Calculated properties

- vanadium tin sulfide VSn4S10 in C2/m, sheet, layer count 2: PBE+D3(BJ) total magnetic moment per atom 0.1 Bohr magnetons per atom
- cobalt, (0001) film, ca. 14 Å thick, outermost cobalt exchanged for iron: DFT (PBEsol) total magnetic moment per atom 1.9 Bohr magnetons per atom
- B2 CoFe in Pm-3m, (110) surface, 11.9 Å film: DFT (PBEsol) total magnetic moment per atom 2.2 Bohr magnetons per atom
- praseodymium titanium oxide PrTiO3 in R-3c: DFT-LDA total magnetic moment per atom 0.5 Bohr magnetons per atom; vs experimental value: PrTiO3 (phase not stated): saturation moment per atom 0.1 μB (4.2 K, net moment of non-collinear magnetic structure, magnetization)
- CdCl2-type CoCl2 in R-3m, sheet, 4 layers: vdW-DF-cx total magnetic moment per atom 1.0 Bohr magnetons per atom
- iron vanadium oxide FeVO3 in R3c: HSE03 total magnetic moment per atom 1.4 Bohr magnetons per atom; vs experimental value: FeVO3 (phase not stated): saturation moment per atom 0.03 μB (4.2 K, at 11 kG, weak net moment, vibrating coil magnetometer)
- Ni-Mg-Mn-Sn compound Ni4MgMnSn2 in P4/mmm: DFT (r2SCAN) total magnetic moment per atom 0.5 Bohr magnetons per atom
- Li4MnFe3As4O16 in Pm: hybrid DFT (HSE06) (remark: not the ground state) total magnetic moment per atom 0.6 Bohr magnetons per atom
- Cu3Au-type MnNi3, (111) surface, d_slab = 8.1 Å: DFT-LDA total magnetic moment per atom 1.2 Bohr magnetons per atom
- Nb-Mn compound NbMn, (010) film, ~11 Å thick ({110} of the parent cubic lattice), outermost Mn replaced by Fe: DFT (PBE) total magnetic moment per atom 0.4 Bohr magnetons per atom
- Ru-Ni-Al compound RuNiAl2, (110) film, ca. 10 Å thick, outermost aluminum exchanged for copper: DFT (r2SCAN) total magnetic moment per atom 0.2 Bohr magnetons per atom
- NiAs-type chromium antimonide, (10-10) surface, d_slab = 3.5 Å: DFT (PBEsol) total magnetic moment per atom 1.6 Bohr magnetons per atom
- Ni in Fm-3m: DFT (PBEsol) total magnetic moment per atom 0.6 Bohr magnetons per atom; vs experimental value: saturation moment per atom 0.6 μB (fcc)
- C14 Laves phase NbFe2, (10-10) surface, d_slab = 4.1 Å: DFT-LDA total magnetic moment per atom 1.1 Bohr magnetons per atom
- Ni-Pt compound NiPt in R-3m, (11-20) surface, d_slab = 5.4 Å: DFT (PBEsol) total magnetic moment per atom 0.6 Bohr magnetons per atom
- Co2ZrGa Heusler alloy: DFT (PBEsol) total magnetic moment per atom 0.2 Bohr magnetons per atom
- Co-Ir-Ag-Cu compound Co3Ir6Ag2Cu in Pm: DFT (PBE) total magnetic moment per atom 0.4 Bohr magnetons per atom
- Co-Pd compound CoPd in C2/m, (001) surface, d_slab = 4.4 Å: DFT (r2SCAN) total magnetic moment per atom 1.2 Bohr magnetons per atom
- 1T-VTe2 in P-3m1, sheet, 4 layers: PBE+D3(BJ) total magnetic moment per atom 0.2 Bohr magnetons per atom
- Fe-Pd-Pb compound FePdPb4 in I422: DFT (PBEsol) total magnetic moment per atom 0.4 Bohr magnetons per atom
- Ni-Fe compound NiFe in Pmma, (001) surface, d_slab = 12.9 Å: DFT (PBEsol) total magnetic moment per atom 1.6 Bohr magnetons per atom
- cadmium aluminum chromium sulfide Cd2AlCr3S8 in R-3m: DFT (PBE) total magnetic moment per atom 0.6 Bohr magnetons per atom
- Co-Ag compound CoAg in P-6m2, (11-20) surface, d_slab = 8.0 Å: DFT-LDA total magnetic moment per atom 0.8 Bohr magnetons per atom
- bcc iron in Im-3m, (001) surface, d_slab = 4.3 Å: DFT (PBE) total magnetic moment per atom 2.8 Bohr magnetons per atom